DFT results

Q: What does RPBE give for grain boundary diffusion of Re along the Σ5 (310)[001] symmetric tilt grain boundary in fcc Ir (remark: the same calculation in r2SCAN missed its lab check; not relaxed in its magnetic state)?
A: The energy of the segregated solute minus that at its most stable site in bulk Ir is -0.24 eV.

Task: estimate the RPBE result for Cu diffusion along the coincidence interface of Ir(111) with Ti-terminated TiN(111) (matched at 16:13 surface cells, rotated by 13.9°, TiN strained by 0.8% and 0.8%) (remark: the same calculation in r2SCAN missed its lab check; an idealized interface; metastable, as the host can rebuild around the defect).
Answer: energy of the segregated solute minus that at its most stable site in bulk Ir -0.24 eV